Calculated properties

Calculations on an O vacancy with added F near the interface of amorphous Al2O3 on amorphous InGaZn4O7 (2.2 Å into the amorphous InGaZn4O7 from interface 1) with r²SCAN (remark: one site in one model; not checked against measurements) yield an E_b(F) referenced to F interstitial 7.0 Å inside a-InGaZn4O7, bound > 0, E_F = E_C of a-InGaZn4O7 of 1.41 eV.